We ran r²SCAN molecular dynamics on the recoil ejection of NH3 from the surface of reconstructed NH₂,NH-terminated amorphous Si₃N₄ after addition of HF at 5.2 per nm² (kick along the outward normal to the group NH3 as a whole, which has no covalent bonds to the surface and whose N lies 2.21 Å below the highest atom, 1.16 nm² cell at 0 K, one trajectory after a recoil of 0.5899 eV) (remark: may be off, as the trajectory didn't conserve energy well; a learned potential made the glass) and found that its kinetic energy of the NH3 along the normal (at 181.3 fs) is 0.21 eV and its kinetic energy of the NH3 along the normal (at 214.3 fs) is 0.20 eV.